DFT results

Task: estimate the DFT-r2SCAN result for 119Sn Mössbauer spectroscopy of InMg2Rh4Sn [P4/mmm].
Answer: isomer shift against CaSnO3 or SnO2 (Sn) 1.25 mm/s, quadrupole splitting (Sn) -0.02 mm/s, field gradient Vzz (Sn) 0.28 ×10²¹ V/m² and field gradient's asymmetry (Sn) 0.00

Task: estimate the DFT-r2SCAN result for 119Sn Mössbauer spectroscopy of GaIn8Sn2 [Immm].
Answer: isomer shift against CaSnO3 or SnO2 (Sn) 2.65 mm/s, quadrupole splitting (Sn) -0.25 mm/s, field gradient Vzz (Sn) 2.67 ×10²¹ V/m² and field gradient's asymmetry (Sn) 0.94

Task: estimate the DFT-r2SCAN result for 119Sn Mössbauer spectroscopy of AuIrSe3Sn [Cmcm].
Answer: isomer shift against CaSnO3 or SnO2 (Sn) 2.27 mm/s, quadrupole splitting (Sn) 1.16 mm/s, field gradient Vzz (Sn) -13.4 ×10²¹ V/m² and field gradient's asymmetry (Sn) 0.50

Q: What does DFT-r2SCAN give for 119Sn Mössbauer spectroscopy of Au9La3Sn2 [Immm]?
A: The isomer shift against CaSnO3 or SnO2 (Sn) is 2.01 mm/s, the quadrupole splitting (Sn) is -0.87 mm/s, the field gradient Vzz (Sn) is 10.3 ×10²¹ V/m² and the field gradient's asymmetry (Sn) is 0.31.

Q: What does DFT-r2SCAN give for 119Sn Mössbauer spectroscopy of Cu2MnSSe3Sn [Cm]?
A: The isomer shift against CaSnO3 or SnO2 (Sn) is 1.85 mm/s, the quadrupole splitting (Sn) is -0.15 mm/s, the field gradient Vzz (Sn) is 1.83 ×10²¹ V/m² and the field gradient's asymmetry (Sn) is 0.18.

Task: estimate the DFT-r2SCAN result for the 119Sn Mössbauer spectrum of Y6Mg23Sn [Fm-3m].
Answer: isomer shift against CaSnO3 or SnO2 (Sn) 1.97 mm/s and quadrupole splitting (Sn) 0.00 mm/s

Q: What does DFT-r2SCAN give for 119Sn Mössbauer spectroscopy of Mg3PdSn [Pmma]?
A: The isomer shift against CaSnO3 or SnO2 (Sn) is 2.29 mm/s, the quadrupole splitting (Sn) is -0.80 mm/s, the field gradient Vzz (Sn) is 9.57 ×10²¹ V/m² and the field gradient's asymmetry (Sn) is 0.15.

Task: estimate the DFT-r2SCAN result for the 119Sn Mössbauer spectrum of Ti8SnBi2 [C2/m].
Answer: isomer shift against CaSnO3 or SnO2 (Sn) 1.50 mm/s, quadrupole splitting (Sn) 0.37 mm/s, field gradient Vzz (Sn) -3.93 ×10²¹ V/m² and field gradient's asymmetry (Sn) 0.95

Q: What does DFT-r2SCAN give for 119Sn Mössbauer spectroscopy of CoSnTi4 [P4/mcc]?
A: The isomer shift against CaSnO3 or SnO2 (Sn) is 1.74 mm/s, the quadrupole splitting (Sn) is -1.17 mm/s, the field gradient Vzz (Sn) is 14.1 ×10²¹ V/m² and the field gradient's asymmetry (Sn) is 0.00.

Task: estimate the DFT-r2SCAN result for 119Sn Mössbauer spectroscopy of CaRh6SiSn3 [P-6m2].
Answer: isomer shift against CaSnO3 or SnO2 (Sn) 1.66 mm/s, quadrupole splitting (Sn) -1.13 mm/s, field gradient Vzz (Sn) 12.8 ×10²¹ V/m² and field gradient's asymmetry (Sn) 0.62

Q: What does DFT-r2SCAN give for 119Sn Mössbauer spectroscopy of S2Sc4Sn [Cmcm]?
A: The isomer shift against CaSnO3 or SnO2 (Sn) is 1.85 mm/s, the quadrupole splitting (Sn) is -0.74 mm/s, the field gradient Vzz (Sn) is 8.17 ×10²¹ V/m² and the field gradient's asymmetry (Sn) is 0.75.

Q: What does DFT-r2SCAN give for 119Sn Mössbauer spectroscopy of Pd8Si2Sn [C2/m]?
A: The isomer shift against CaSnO3 or SnO2 (Sn) is 1.67 mm/s, the quadrupole splitting (Sn) is 1.04 mm/s, the field gradient Vzz (Sn) is -12.0 ×10²¹ V/m² and the field gradient's asymmetry (Sn) is 0.56.